Compound & Space group & Case & Method & Remark & Result \\
\hline
ordered Ba$_{0.5}$Sr$_{0.5}$Ge & No. 26 & - & r²SCAN+rVV10 & - & DOS within ~0.4 eV of E$_F$ 0.369 states/eV per atom \\
Ba$_3$Cr$_2$O$_8$ & No. 166 & Ca$_{\mathrm{Ba}}$ defect (6-fold site), 1/6 substitution & HSE12s & - & total spin magnetic moment of the cell 4 μ_B; largest local magnetic moment (spin contribution) 0.883 μ_B \\
CsMg$_2$Zn$_2$As$_3$ & No. 47 & Li$_{\mathrm{Zn}}$ defect, 1/8 substitution & HSE & doubtful: it includes the strain energy of another functional's geometry & ΔE$_{sub}$ 0.22 eV \\
Nb$_4$Mn$_4$Ni$_4$Al$_3$Ga & No. 215 & - & DFT-LDA & - & E$_{form}$ -0.27 eV atom⁻¹ \\
YScO$_3$ & No. 148 & (10$\bar{1}$1) surface plane, t$_{film}$ = 18.2 Å & GGA-PBEsol & - & surface energy γ 1.72 J/m2 \\
Ca2N & - & (11-20) film, about 7 Å thick, with Mg for the outermost Ca & DFT-LDA & - & work function Φ 3.26 eV \\
L10 CoPt & No. 123 & In$_{\mathrm{Pt}}$ defect, 6.25% In doping & r²SCAN & - & DOS within ~0.4 eV of E$_F$ 0.796 states/eV per atom; near-E$_F$ spin polarization -64.48 %; total spin magnetic moment of the cell 38.26 μ_B; largest local magnetic moment (spin contribution) 2.175 μ_B \\
In4Ga4SSe7 & Cm & Fe substituting for Ga (site 1 of 4), 1 in 8 & r²SCAN & - & total spin magnetic moment of the cell 4.933 μ_B; largest local magnetic moment (spin contribution) 3.640 μ_B \\
Pt$_6$Cu$_5$Al & No. 65 & - & MVS & - & calculated VBM–CBM gap 0.00 eV \\
HfZrS$_2$Te$_2$ & - & V$_{\mathrm{Te}}^{0}$ defect (next to 2 Hf and 1 Zr) in a sheet, supercell of 36 atoms & r²SCAN & - & work function Φ 4.78 eV \\
Ga$_5$AlSb$_6$ & No. 6 & - & TASK & - & calculated widest band gap in the vicinity of the Fermi level 0.903 eV; calculated highest occupied to lowest unoccupied eigenvalue gap 0.903 eV \\
NaFeAlH$_6$ & No. 149 & - & B3PW91 & - & calculated widest band gap in the vicinity of the Fermi level 3.675 eV; calculated highest occupied to lowest unoccupied eigenvalue gap 3.675 eV \\
BiAsTe$_3$ & No. 11 & - & HSE & - & calculated VBM–CBM gap 0.81 eV \\
Ta7Mo & P2/m & Ti substituting for Ta (site 2 of 4), 1 in 28 & r²SCAN+SOC & - & DOS within ~0.4 eV of E$_F$ 1.173 states/eV per atom \\
CdPdPt$_2$O$_6$ & No. 65 & Bi$_{\mathrm{Cd}}$ defect, 1/4 substitution & HSE & - & calculated widest band gap in the vicinity of the Fermi level 1.549 eV; calculated highest occupied to lowest unoccupied eigenvalue gap 0.000 eV \\
TaSn$_2$S$_6$ & No. 12 & - & HSE06+D3(BJ) & - & calculated VBM–CBM gap 0.00 eV \\
α-SnS & - & As$_{\mathrm{Sn}}$ defect, 1/16 substitution & r²SCAN+rVV10 & doubtful: it includes the strain energy of another functional's geometry & ΔE$_{sub}$ 1.83 eV \\
KLa$_2$TaO$_6$ & No. 12 & V$_{\mathrm{K}}^{0}$ defect, 40-atom supercell, elemental reference states & r²SCAN & - & ΔE$_f$ 4.29 eV \\
hexagonal MoTe$_2$ & - & Cu$_{\mathrm{Mo}}$ defect, 1/8 substitution & r²SCAN+rVV10 & - & a-axis lattice constant 3.564 angstrom; unit-cell edge length c 14.11 angstrom; doped-site bond distance d$_{avg}$, averaged over the 6 nearest neighbours 2.719 angstrom; ΔV/V (per-atom volumes) 0.840 % \\
TiSn2S2Se4 & P-3m1 & Cl substituting for Se (next to 3 Ti), 1 in 16 & r²SCAN+rVV10 & doubtful & ΔE$_{sub}$ -1.00 eV \\
La$_2$Au$_4$InGa$_3$ & No. 115 & La$_{\mathrm{i}}^{0}$ defect, 30-atom supercell, elemental reference states & r²SCAN & - & ΔE$_f$ 2.09 eV \\
InSiTe$_3$ & No. 162 & Au$_{\mathrm{In}}$ defect, 1/6 substitution & HSE & - & calculated highest occupied to lowest unoccupied eigenvalue gap 0.000 eV \\
Y$_2$NiF$_8$ & No. 12 & (001) surface plane, t$_{film}$ = 8.6 Å & r²SCAN+rVV10 & - & largest local magnetic moment (spin contribution) 1.756 μ_B \\
CrSnO$_2$ & No. 166 & V$_{\mathrm{Cr}}^{0}$ defect, supercell of 28 atoms & GGA-PBEsol & - & DOS within ~0.4 eV of E$_F$ 0.318 states/eV per atom; near-E$_F$ spin polarization 65.93 %; total spin magnetic moment of the cell 15.49 μ_B; largest local magnetic moment (spin contribution) 2.229 μ_B \\